At the r²SCAN level, TiAg3 (P4/nmm) shows an energy of formation of -0.03 eV/atom.
At the r²SCAN level, Zr₄CoN₂ (Cmcm) (remark: the magnetic order is undecided) shows a largest atomic moment of 0.97 μB, a magnetisation of 0.00 T, a size of the spin polarisation at Fermi level of 0.00 % and a lead of parallel spins over the best other order of -6 meV per magnetic atom.
At the the RPA on formation and cohesion (on r2SCAN's orbitals) level, L12 ScIn₃ (remark: from fcc In) shows a formation energy by the RPA of -0.33 eV per atom.
According to the RPA on formation and cohesion (on r2SCAN's orbitals), NaSnF₅ (C2/c) (remark: from white Sn) has a formation energy by the RPA of -2.77 eV per atom.
According to r2SCAN+rVV10, cubic potassium chlorostannate (Fm-3m) has an energy of formation of -1.79 eV/atom. When it is measured, the formation enthalpy is -362.9 kcal/mol (single crystal).
At the derived from the RPA on the spins' coupling (on r2SCAN+U's orbitals) level, MgVO₃ (Cmcm) (remark: too small to rank the orders) shows a lead of the best antiparallel order over parallel spins by the RPA of 0.6 meV per magnetic atom.
At the r2SCAN+rVV10 level, In₂SnBi₂ (P-1) shows an energy of formation of 0.04 eV/atom.
At the r²SCAN level, La₂Pt₈B (Amm2) shows a volume of 17.9 Å³/atom.
At the GGA-PBEsol level, TiSnSb (Fddd) shows an energy of formation of -0.40 eV/atom.
According to r²SCAN, cadmium metagermanate ilmenite (R-3) has an energy of formation of -1.63 eV/atom.
According to r²SCAN, Mn₃N (P6₃22) has a largest atomic moment of 3.11 μB, a magnetisation of 0.00 T, a size of the spin polarisation at Fermi level of 0.00 % and a lead of parallel spins over the best other order of -99.8 meV per magnetic atom.
According to r²SCAN, La3ScO6 (Ia-3) has a bulk modulus of 124 GPa.
According to r2SCAN+DMFT at 600 K with a fixed double counting, La₃Mn₄Sn₄ (Immm) has a magnetic ions' share of the states at the poorer edge of the gap by DMFT, taken as 0 if there is no gap or a wide band sets it of 0.00 % and a mean lasting moment of the Mn atoms by DMFT of 3.73 μB.
According to HSE, Hg2GeSiAs4 (I-4) (remark: without spin-orbit coupling) has a theoretical band gap of 0.08 eV.
At the PBEsol+DMFT at 600 K with a fixed double counting, paramagnetic level, nickeline (nickel monoarsenide) shows a paramagnet's gap by DMFT of 0.0 eV, a mass enhancement by DMFT of 1.21, an electronic heat capacity coefficient γ by DMFT, per formula unit of 2.6 mJ/(mol K²), a largest instantaneous local moment along one axis by DMFT of 1.01 μB and a paramagnet's largest lasting local moment along one axis by DMFT of 0.05 μB. Measurements on it find a band gap of 0 eV (niccolite, metallic, no gap).
According to r2SCAN+U, MgV₅O₁₀ (P1) has a bulk modulus of 149 GPa.
According to r²SCAN, MnFe₇ (Fm-3m) has a largest atomic moment of 3.51 μB, a magnetisation of 2.74 T, a size of the spin polarisation at Fermi level of 62 % and a lead of parallel spins over the best other order of 11 meV per magnetic atom.
According to r2SCAN+rVV10, TlScSe2 (R-3m) has a shear modulus of 30 GPa and a Young's modulus of 75 GPa.
According to r²SCAN, CaCr₄C₄ (310) (I4/m) has a work function of 4.04 eV.
According to HSE, Li3Co3Ti6O16 (P21) has a theoretical band gap of 1.14 eV.
At the diffusion Monte Carlo on cohesion (with LDA's fixed nodes) level, BaSr₂(PO₄)₂ (R-3m) shows a cohesive energy by diffusion Monte Carlo of 5.82 eV per atom.
At the r²SCAN level, Tb₂W₂C₃ (001) (C2/m) shows a work function of 4.45 eV.
At the derived from r2SCAN and from the RPA on formation and cohesion (on r2SCAN's orbitals) level, Ca₂Ga₇Ge (P-4m2) shows an excess of the RPA's formation energy over the functional's of 0.05 eV per atom.
According to r2SCANh, ZrPdSn (F-43m) has an energy of formation of -0.93 eV/atom.
According to HSE, CsNaSe (P4/nmm) has a theoretical band gap of 3.10 eV.
At the r2SCAN+rVV10 level, Mg₂Cd₂Te₃Se (Cmm2) shows an energy of formation of -0.84 eV/atom.
According to GGA-PBEsol, Ti₆InBi (Amm2) has a shear modulus of 50 GPa and a Young's modulus of 132 GPa.
According to HSE, Li2MgCl4 (Imma) has a theoretical least direct gap of 6.93 eV.
According to r²SCAN, HfCoSi₃ (Cmmm) has a shear modulus of 100 GPa and a Young's modulus of 251 GPa.
According to r²SCAN, Mn2Pd3CuIn2 (R3m) has a volume of 15.9 Å³/atom.
At the r²SCAN level, the (21-3) surface of Pt6Si5 (P21/m) shows a surface energy of 1.58 J/m2.
At the AFQMC on cohesion (against r2SCAN+rVV10) level, BaZnO2 (P3121) shows a correction by AFQMC to the cohesive energy of -0.24 eV per atom.